When CaFNaO in P4/mmm is calculated with DFT (r2SCAN), the theoretical density is 3.10 g cm⁻³, the energy above the lowest-energy combination of other phases is 57 meV per atom and the energy of cohesion is 4.75 eV per atom.
When nickel iron oxide (Ni4FeO5) in I4/m is calculated with r²SCAN+U, the net magnetic moment μ is 0.0 Bohr magnetons per atom.
When SrNiO2 in P212121 is calculated with DFT (r2SCAN), the theoretical density is 5.17 g cm⁻³, the energy above the lowest-energy combination of other phases is 18 meV per atom and the energy of cohesion is 5.10 eV per atom.
We ran r²SCAN+rVV10 on magnesium tin telluride (Mg4Sn11Te16) in P4/mmm and found that its V/N is 31 A^3/atom.
We ran DFT (r2SCAN) on the (010) surface of monazite-type BiPO4 in P21/c and found that its surface energy γ is 0.5 J/m^2.
When barium copper tungsten oxide (Ba2CuWO6) in I4/mmm is calculated with r²SCAN+U, the shear modulus is 64 GPa and the Young modulus is 166 GPa.
When Ge2O7Sc2 in C2/c is calculated with DFT (r2SCAN), the shear modulus is 60 GPa and the Young modulus is 157 GPa.
When titanium sulfide (TiS2) in C2/m is calculated with r²SCAN+rVV10, the theoretical density is 2.60 g cm⁻³, the energy above the lowest-energy combination of other phases is 63 meV per atom and the energy of cohesion is 5.14 eV per atom. Experiment gives TiS2 (P-3m1) a density of 3.22 g/cm³ (293 K) and a cohesive energy of 4.94 eV per atom (heats of formation).
When B8Ba23O24Sb8Zn in P3m1 is calculated with HSEsol, the theoretical electronic band gap is 1.6 eV.
We ran DFT (r2SCAN) on AlBeCu2LiTe4 in Pnma and found that its V/N is 23 A^3/atom.
We ran DFT (r2SCAN) on cubic F6K2Si and found that its net magnetic moment μ is 0.0 Bohr magnetons per atom.
We ran band alignment in G0W0 (on r²SCAN's bands) on the (001) surface of BiTaO4 in P-1 (remark: about 0.5 eV more on a face of like energy) and found that its G0W0 ionization potential of the most stable surface is 7.13 eV and its electron affinity from one-shot GW is 2.73 eV.
When O52P8Ti5W7 in P-1 is calculated with r²SCAN+U, the V/N is 14 A^3/atom.
We ran DFT (r2SCAN) on Ba3Se4SiTe in I4/mcm and found that its theoretical density is 5.05 g cm⁻³, its energy above the lowest-energy combination of other phases is 47 meV per atom and its energy of cohesion is 4.33 eV per atom.
We ran DFT (r2SCAN) on the (110) surface of Eu3GaO in Pm-3m and found that its work function φ is 2.4 eV.
We ran DFT (r2SCAN) on the (411) intermetallic Pt8Zn surface in I4/mmm and found that its surface energy γ is 1.8 J/m^2.
We ran DFT (r2SCAN) on Li5W7Si4N18 in P3m1 (remark: the magnetic order is undecided) and found that its highest magnetic moment on any atom is 0.16 μ_B, its saturation magnetization is 0.05 T, its absolute value of the spin polarization at EF is 27 % and its min(E_non-FM) − EFM is 0.0 meV per magnetic atom.
We ran DFT (r2SCAN) on lanthanum yttrium mercury nitride (La4Y26HgN30) in I4/mmm and found that its net magnetic moment μ is 0.0 Bohr magnetons per atom.
When tantalum nickel phosphide (TaNiP) in Pnma is calculated with DFT (PBEsol), the net magnetic moment μ is 0.0 Bohr magnetons per atom.
We ran DFT (r2SCAN) on nickel cobalt oxide (Ni3CoO6) in Ia-3 and found that its shear modulus is 104 GPa and its Young modulus is 270 GPa.
We ran DFT (r2SCAN) on V7N9 in P-31m and found that its net magnetic moment μ is 0.0 Bohr magnetons per atom.
We ran r²SCANh on silver gallium iridium sulfide (Ag12GaIr11S24) in P-3m1 and found that its V/N is 20 A^3/atom.
When Bi2WO6 in P212121 is calculated with hybrid DFT (HSE06), the theoretical direct gap Eg^dir is 3.52 eV and the theoretical band gap with SOC is 3.11 eV.
We ran r²SCAN+U on Co7Mo8O48PdSr16 in P-1 and found that its theoretical density is 5.74 g cm⁻³ and its energy above the lowest-energy combination of other phases is 19 meV per atom.
When barium thulium oxide (Ba3Tm4O9) in R32 is calculated with hybrid DFT (HSE06) (remark: 4f levels left out), the theoretical electronic band gap is 4.9 eV.
When a (20-21) slab of vanadium nitride (VN) in P6_3/mmc is calculated with DFT (r2SCAN), the work function φ is 3.9 eV. When VN (Fm-3m) is measured, the work function is 2.75 eV (thermionic emission).
When BaHfKNO5W in Imm2 is calculated with DFT (r2SCAN), the compression modulus is 140 GPa.
When the (010) intermetallic YRu5Al7 surface in Imm2 is calculated with DFT (PBEsol), the surface energy γ is 2.0 J/m^2.
When Sr2Pt in Pnma is calculated with DFT (r2SCAN), the theoretical density is 5.32 g cm⁻³, the energy above the lowest-energy combination of other phases is 33 meV per atom, the energy of cohesion is 3.77 eV per atom and the density of states at the Fermi level is 0.30 per eV per atom.
When Sr10As2Se7 in P21/c is calculated with DFT (r2SCAN), the compression modulus is 41 GPa.
We ran hybrid DFT (HSE06) on AlSi3As4 in P4332 and found that its net magnetic moment μ is 0.0 Bohr magnetons per atom.
We ran r²SCAN+rVV10 on SbSe2 in Cmc2_1 and found that its net magnetic moment μ is 0.0 Bohr magnetons per atom.